Calculated properties

| Compound | System | Method | Remark | Quadrupole coupling C_Q of ²H [MHz] | Field-gradient asymmetry η |
|---|---|---|---|---|---|
| amorphous 1:4:1 indium-gallium-zinc oxide | H atom (of a hydroxyl; nearest O at 0.997 and 1.74 Å; its O has Ga at 1.97 Å (which has 5 O), In at 2.15 Å (6 O), Zn at 2.21 Å (5 O)) at interstitial H (charge +1; as a hydroxyl; nearest metals Zn at 2.5 Å, Ga at 2.6 Å, In at 2.6 Å, Ga at 2.8 Å and Ga at 2.8 Å) | LAK on r2SCAN geometries | such values missed their lab check, which had only other elements; a learned potential made the glass; includes a lasting rearrangement of the glass | 0.200 | 0.06 |
| amorphous indium gallium oxide with an atomic In:Ga ratio of 1:5 | H atom (neighbours Ga at 1.57 Å (which has 3 O); nearest O at 2.44 and 2.50 Å) at interstitial H (charge -1; as H on metal; nearest metals Ga at 1.6 Å, Ga at 2.3 Å, Ga at 2.4 Å, Ga at 2.9 Å and In at 3.2 Å) | HSE06 on r2SCAN geometries | such values missed their lab check, which had only other elements; a learned potential made the glass; usually not the lowest form at this charge | 0.082 | 0.09 |